First-principles data

Compound  Symmetry  System  Method  Remark  Result
reaction SiH3N(CH3)2* → SiH2N(CH3)2* + H* on Si-terminated ZrSi2(021) (axes c < a < b)  -  -  harmonic transition-state theory on optB88-vdW//rev-vdW-DF2  the same calculation in rev-vdW-DF2 missed its lab check on barriers; DFT didn't follow the whole path  log10 k_f(200 °C) in s⁻¹ 10.7; log10 k_f(300 °C) in s⁻¹ 11.2; log10 k_f(400 °C) in s⁻¹ 11.5; log10 of the backward rate constant in site⁻¹ s⁻¹ at 300 °C and unit coverages 1.8; log10 of the reactive uptake coefficient per gas-surface collision at T = 300 °C 0.0
monoclinic Bi7Cu4S12  C2/m, monoclinic  structure optimized with r2SCAN, axes chosen so that a > c > b  HSE06 hybrid DFT  -  resistivity scaling figure of merit ρλ (constant-λ approximation, from orientation-averaged σ) 84.2 ×10⁻¹⁶ Ω m²
NH3_ads on tungsten (110)  -  -  RPBE//rev-vdW-DF2  the same calculation in rev-vdW-DF2 missed its lab check  ΔE_ads (negative for stable adsorption) -0.76 eV
amorphous SiO2 with 4.1 OH per nm²  -  reaction O-[C5H13O2Si]* + HfCp2Me2 → O-Hf(C5H5)2Me* + [C5H13O2Si]Me (HfCp2Me2 = bis(cyclopentadienyl)dimethylhafnium) at a full inhibitor layer of trimethoxy(propyl)silane (bound by Si(nPr)(OMe)3 + H* → SiC5H13O2* + CH4O; 2.8 per nm²), 1.45 nm² cell, gas at 10 Pa  transition-state theory on HSE06-D3(BJ)//r2SCAN+rVV10  not checked against measurements; from a constrained structure, not a true saddle; one patch of a glass that a learned potential made; the final products' energy is unknown; the slab has a lower form; with estimated vibrations  log10 of the site-normalised net rate (s⁻¹) at 150 °C, parallel reactions not considered -36.1; log10 of the site-normalised net rate (s⁻¹) at 250 °C, parallel reactions not considered -29.6; log10 of the site-normalised net rate (s⁻¹) at 350 °C, parallel reactions not considered -25.1
amorphous Ta2O5 surface with an OH density of 4.7 nm⁻²  -  reaction O-H* + O-Hf(NMe2)3* → (O)2Hf(NMe2)2* + HNMe2 (later ligand exchange; following O-H* + Hf(NMe2)4 → O-Hf(NMe2)3* + HNMe2; the grafted Hf is bonded to one O and one OH of the surface), 1.27 nm² slab cell  rev-vdW-DF2//r2SCAN+rVV10  not checked against measurements; one patch of a glass that a learned potential made; the initial surface has a lower form  reaction energy to the separated products 0.61 eV; E_rxn to the isolated products, best site sampled -0.28 eV; reaction energy to the adsorbed products, before desorption -1.00 eV
amorphous Si3N4 with areal densities of 4.3 × 10¹⁴ NH2/cm² and 4.3 × 10¹⁴ NH/cm²  -  F atom (bonded to W, and to Si of the surface) of intact adsorbed WF6, adsorbed at an areal density of 0.86/nm²  r2SCAN ΔSCF on r2SCAN+rVV10 geometries  not checked against measurements; one small patch, and a learned potential made the glass; the surface is metastable, as it has a lower form; partly dissociated, with a bond stretched by over 18%  ΔE_B(F 1s) relative to W-bonded F in WF6 gas -4.14 eV; F 1s binding-energy shift excluding final-state relaxation, relative to F bound to W in gaseous WF6 -2.86 eV; screening term in ΔE_B(F 1s) relative to W-bound F in WF6(g) -1.28 eV
amorphous 4:2:3 indium-gallium-zinc oxide  -  O atom (of a hydroxyl; neighbours Zn at 2.02 Å (which has 4 O), In at 2.29 Å (6 O), Zn at 2.32 Å (5 O); H at 0.970 Å; 0.97 Å from the defect) at interstitial H (charge +1; as a hydroxyl; nearest metals Zn at 2.3 Å, Zn at 2.6 Å, Zn at 2.7 Å, In at 2.8 Å and In at 2.8 Å), broadening of 1 eV, energy axis shifted so the ZnO peak matches experiment  LAK with a full core hole on r2SCAN geometries  not checked against measurements; a learned potential made the glass  absolute height of the 1st of 3 peaks in the oxygen K-edge absorption spectrum 1.39 Mb; oxygen K-edge photoabsorption cross section at peak 2 of 3 0.72 Mb; O K-edge NEXAFS cross section at the 3rd of 3 maxima 0.47 Mb
zinc-blende gallium monoarsenide  -  Al interstitial, net charge +3 per defect, number density 1 x 10^20/cm^3, scattering by free charge carriers excluded  r2SCAN + T-matrix and Boltzmann transport  this method missed its lab check on dopants that give free carriers; the defect's scattering is probably a little low  κ_lat at 300 K with defect-induced IFC changes alone (defect mass set to zero) 26.9 W m-1 K-1
gaseous InH3⁻  -  doublet, anion of: indium trihydride  ωB97X-D3(BJ)  -  zero-point energy E_ZP 0.404 eV
the gas-phase ion-pair formation e⁻ + Co(allyl)(CO)3 → Co(CO)3⁺ + allyl⁻ + e⁻  -  -  ωB97M-V//ωB97X-D3(BJ)  not checked against measurements; far from the other functionals; the double hybrid and the other functionals disagree  thermodynamic threshold energy at 0 K 8.49 eV
isolated Ga atom on substrate-free 1T-TiS2 single layer with a cross-layer S vacancy pair on nearest-neighbour top and bottom sites  -  transition state for permeation through the layer  r2SCAN+rVV10  -  atom–sheet distance, measured from the sheet's mid-plane 0.05 Å; q_Bader(Ga) 0.13 e; Hirshfeld-partitioned spin magnetization on Ga 0.21 μB; M_tot 1 μB; shortest Ga-S distance 2.34 Å; shortest Ga-Ti distance 2.48 Å
three-step thermal ALD of TaSi2 with Ta(CH3O)5, Si2Cl6 and H2 pulses, in that order, on Si-terminated TaSi2(10-12)  -  doses: 10 Pa for 2 s then 100 Pa for 10 s then 100 Pa for 10 s, with 5 s purges  a mean-field microkinetic model on rev-vdW-DF2 (worse than guessing on published processes)  this model missed its lab check; growth from the precursor alone may be false; the model has no sink for the precursor's carbon, so any that stays limits growth; saturation is unsure, as dense layers rebuild the surface; no growth of TaSi2, with solid C favoured; that may be false, as this functional puts deposition too far uphill; not yet steady  net Si atom uptake per ALD cycle at 300 °C 0.0057 atoms/nm²; net Ta atom uptake per ALD cycle at 300 °C 0.00 atoms/nm²; net Si atom uptake per ALD cycle at 400 °C 0.23 atoms/nm²; net Ta atom uptake per ALD cycle at 400 °C 0.12 atoms/nm²
vanadium on Mo's site in free-standing monolayer MoS2 (2H) under 2% biaxial compression  -  -  rev-vdW-DF2  not checked against measurements  zero-charge formation energy from bcc V and bcc Mo metals 0.27 eV
reaction Al(C2H5)(dmap)* → Al(C2H5)* + dmap* on Al/Ni-terminated NiAl(110)  -  dmap: 1-dimethylamino-2-propoxide  RPBE//rev-vdW-DF2  DFT didn't follow the whole path  E_TS − E_IS, with the adsorbed reactant as initial state 1.28 eV
clean Ir(111) surface  -  O atom (bonded to N, and to Ir of the surface) of intact adsorbed N2O, adsorbed at an areal density of 0.98/nm²  PBEsol ΔSCF on r2SCAN+rVV10 geometries  at best metastable, as a reacted form is lower  O 1s XPS peak position on a Fermi-referenced binding-energy scale calibrated with one measured line 530.63 eV
C  Fd-3m  Br migration by the interstitial mechanism, path: the lowest for long-range travel, charge +1  DFT (PBEsol)  -  diffusion barrier 5.49 eV
amorphous 3:1:2 indium-gallium-zinc oxide  -  Zn atom (bonded to 4 O at 1.94 to 1.99 Å), defect-free quenched configuration #1  HSE06 on r2SCAN geometries  such values missed their lab check; a learned potential made the glass  electric quadrupole interaction constant C_Q(⁶⁷Zn) 10.4 MHz
gas-phase dissociative electron attachment e⁻ + Bi(vinyl) → Bi + C2H3⁻  -  -  r2SCAN-D4//ωB97X-D3(BJ)  not checked against measurements  thermodynamic threshold energy at 0 K 1.58 eV
the gas-phase ion-pair formation e⁻ + NbCl4(NCO) → NbCl3(NCO)⁺ + Cl⁻ + e⁻  -  -  B2GP-PLYP-D3(BJ)//ωB97X-D3(BJ)  not checked against measurements  thermodynamic threshold energy at 0 K 7.01 eV
OH⁻-mediated Ga–As bond scission in the GaAs model cluster Ga(OH)2(H2O)-AsH2 in water  -  1 further explicit water, etchant at 1 mol/L, hydrolysis  ωB97M-V/SMD//B3LYP-D4  this method missed its lab check; the metal has fewer neighbors than in many solids, so may react far more easily than its film; the metal may hold too few waters; with so few waters the separated reactants lie too high, so the etchant seems too reactive; ωB97M-V's barriers on metals are below measured ones  gas-phase electronic contribution to the activation free energy at 25 °C 74.1 kJ mol⁻¹; implicit-solvent correction to the activation free energy at 25 °C 13.5 kJ mol⁻¹; ZPE part of the Gibbs barrier (25 °C) -0.7 kJ mol⁻¹; thermal enthalpy term ΔH‡_therm of the Gibbs energy of activation at 25 °C -2.4 kJ mol⁻¹; entropy correction (-TΔS) to the Gibbs activation energy at 25 °C 4.7 kJ mol⁻¹
cubic magnesium monoxide (MgO)  Fm-3m, cubic  Cu dopant on a Mg site, lowest-energy configuration for each charge state  r2SCAN meta-GGA  the supercell may bias an open shell's anisotropy; not checked against measurements  minimum dE_f/dε over defect orientations for biaxial tensile strain in the (001) plane, charge state 0 -56 meV/%; biaxial strain coefficient of the defect formation energy ((001) plane, tensile positive), highest value over all orientations, charge state 0 20 meV/%; strain sensitivity of the defect formation energy under [110] uniaxial tensile stress, signed minimum over orientations (q = 0) -26 meV/%; strain derivative of the defect formation energy for uniaxial stress along [110] (tensile strain positive), charge state 0, maximum over defect orientations 9 meV/%
native tungsten oxide, modeled as amorphous WO3 with 4.1 OH groups per nm², relative to amorphous SiO2 with 4.1 OH groups per nm²  -  initial uptake of tricarbonyl(trimethylenemethane)ruthenium with no inhibitor, 10 Pa precursor partial pressure  transition-state theory on r2SCAN+rVV10 (no better than guessing on published processes)  this method missed its lab check on sticking probabilities; first steps on ideal surfaces, not a film's selectivity; one patch of a glass that a learned potential made; the limits are for a further step that takes 1 s or no time; the reference surface relaxed to a lower form; the slab has a lower form; this approach missed its lab check on selectivity  lower limit of log10(uptake rate on oxidized W / uptake rate on SiO2) at 250 °C -1.3; lower limit of log10(uptake rate on oxidized W / uptake rate on SiO2) at 350 °C -3.1; upper limit of log10 of the uptake rate on oxidised W over that on SiO2 at 250 °C 2.0; upper limit of log10 of the uptake rate on oxidised W over that on SiO2 at 350 °C 3.9
orthorhombic Lu3Cu3Ga8  Immm, orthorhombic  lattice constants ordered as a < b < c  r2SCAN meta-GGA  -  length of lattice vector a 4.148 Å; unit cell dimension b 9.331 Å; unit cell dimension c 12.054 Å
theta-aluminum(III) oxide  C2/m, monoclinic  vacancy on the Al sublattice, charge +2, spin 3/2, on the Al site with 4 O at a mean 1.77 Å, about C1 symmetry, nucleus: O with 3 Al at 1.79 to 1.93 Å, 4.73 Å from the atom with the most spin  PBEsol on HSE06 geometries  a lower, rearranged state exists; the state is in doubt; the ground state is unsure  ¹⁷O isotropic hyperfine coupling constant -7.85 MHz; A_dip(¹⁷O) (A∥ = A_iso + 2A_dip) -20.1 MHz; oxygen-17 quadrupole coupling constant (QCC) -4.43 MHz; ∫(ρ↑ − ρ↓) dV over the atom's Voronoi cell 0.378 electrons